Simulation summary

Crystal & Symmetry & System & Method & Ionization energy [eV] \\
\hline
Li8NbO6 & P-1 & (001) surface & r²SCAN+rVV10 & 3.4 \\